When W3VGeSi7 [Cm] is calculated with LAK (remark: doubtful: it includes the strain energy of another functional's geometry), the formation enthalpy is -0.2 eV/atom.
We ran PET-OMat-S (machine-learned potential) on VBGe2 [R3m] and found that its formation enthalpy is 0.2 eV/atom.
When SiGe [I-4m2] is calculated with PBEsol, the formation enthalpy is 0.0 eV/atom.
We ran AM05 on Sn4As [I4/mmm] and found that its formation enthalpy is 0.0 eV/atom.
We ran rev-vdW-DF2 on Ge2SbGaTe5 [P3m1] and found that its formation enthalpy is -0.1 eV/atom.
When ordered InGa0.5Al0.5Se3 [R3] is calculated with PBE, the formation enthalpy is -0.5 eV/atom.
We ran PBEsol on HfTa3Se8 [I-42m] and found that its formation enthalpy is -0.5 eV/atom.
When TiCrO4 [Pmn21] is calculated with PBE (remark: doubtful: it includes the strain energy of another functional's geometry), the formation enthalpy is -2.4 eV/atom.
We ran PBE on RuNbO4 [P21/c] and found that its formation enthalpy is -1.9 eV/atom.
When W2GeSiO8 [Imm2] is calculated with r²SCAN, the formation enthalpy is -2.1 eV/atom.
We ran PBEsol on ordered Sr0.5Ca0.5CuSe2 [P4/mmm] (remark: doubtful: it includes the strain energy of another functional's geometry) and found that its formation enthalpy is -0.9 eV/atom.
We ran LDA on δ-tantalum mononitride [Fm-3m] (remark: doubtful: it includes the strain energy of another functional's geometry) and found that its formation enthalpy is -1.5 eV/atom. Experiment gives TaN (phase not stated) a formation enthalpy of -252.3 kJ/mol (298 K).
When cubic antiperovskite Ca3NP is calculated with MACE-MPA-0 (machine-learned potential), the formation enthalpy is -1.0 eV/atom.
We ran MACE-MPA-0 (machine-learned potential) on Ba2H3NSe6 [P-62m] and found that its formation enthalpy is -0.5 eV/atom.
When SnMo3Te8 [Pmm2] is calculated with SCAN (remark: doubtful: it includes the strain energy of another functional's geometry), the formation enthalpy is -0.1 eV/atom.
We ran SevenNet-0+D3(BJ) (machine-learned potential) on YScInN3 [Cmcm] and found that its formation enthalpy is -1.3 eV/atom.
We ran PW91 on RhCo [P-3m1] (remark: doubtful: it includes the strain energy of another functional's geometry) and found that its formation enthalpy is 0.1 eV/atom.
We ran PET-OMAD-S (machine-learned potential) on LuAl3C3 [P63/mmc] and found that its formation enthalpy is -0.3 eV/atom.
We ran TPSS on SnSi7C8 [R3m] (remark: doubtful: it includes the strain energy of another functional's geometry) and found that its formation enthalpy is -0.2 eV/atom.
We ran PBE+U on Ca3LaVO6 [C2/c] and found that its formation enthalpy is -3.2 eV/atom.
We ran MACE-MPA-0 (machine-learned potential) on ordered Ge0.5Sn0.5O2 [P63mc] and found that its formation enthalpy is -1.5 eV/atom.
When ZrMoN2 [P-3m1] (P-3m1-ordered, unlike-pair fraction 8%) is calculated with PBEsol, the formation enthalpy is -1.0 eV/atom.
We ran PBEsol on BaAl2ZrO6 [I-42m] and found that its formation enthalpy is -3.1 eV/atom.
We ran MACE-MPA-0 (machine-learned potential) on RuCoNiSi6 [P3m1] and found that its formation enthalpy is -0.4 eV/atom.